Calculated properties

GaAl5P2As4 [Cm], neutral As interstitial, 36-atom cell, from the pure elements by MACE-MPA-0 (machine-learned potential) => defect formation energy 2.95 eV
ZrTaB2 [R-3m], neutral Zr-on-Ta antisite, 28-atom cell, from the pure elements by DFT (PBE) => defect formation energy 0.71 eV